3C polytype of SiC (F-43m) with sulfur substituting for 3.12% of the carbon at a dopant density of 1.5×10²¹ cm⁻³, neutral dopants in a periodic supercell, undoped r2SCAN lattice parameters, without SOC by TASK on r2SCAN geometries (remark: not checked against measurements) → theoretical band gap of the undoped host 1.990 eV
Zn2SnO4 (P4122), with 6.25% of Zn replaced by Ti (1.5 × 10^21 cm^-3), periodic neutral impurity centers of point group 2, first coordination shell of 6 O, pristine r2SCAN lattice vectors, non-SOC calculation by LAK on r2SCAN geometries (remark: not checked against measurements) → theoretical band gap of the undoped host 2.263 eV
AlAs (F-43m) with 6.25% of the As atoms replaced by C (1.4×10²¹ cm⁻³), neutral dopants in a periodic supercell, undoped r2SCAN lattice parameters, without SOC by TASK on r2SCAN geometries (remark: not checked against measurements) → theoretical band gap of the undoped host 2.451 eV
α-phase Ga2O3 (space group R-3c) with 3.12% of the Ga atoms replaced by W (1.3×10²¹ cm⁻³), neutral-dopant supercell, cell held at the pristine r2SCAN lattice, point symmetry 3 at the site, spin-orbit coupling omitted by r²SCAN (remark: not checked against measurements) → theoretical band gap of the undoped host 3.513 eV, theoretical gap between the doped cell's filled and empty bands (at the sampled k-points) 0.002 eV
GaAs (F-43m) with Sn on 6.25% of the As sites (1.4×10²¹ cm⁻³), periodic array of neutral dopants, at the undoped r2SCAN lattice, no spin-orbit coupling by LAK on r2SCAN geometries (remark: not checked against measurements) → theoretical band gap of the undoped host 1.404 eV
InN in the P63mc structure containing 8.9×10²⁰ oxygen impurities per cubic centimeter on 2.78% of the nitrogen lattice positions, neutral dopants in a periodic supercell, undoped r2SCAN lattice parameters, without SOC by r²SCAN (remark: not checked against measurements) → theoretical band gap of the undoped host 0.069 eV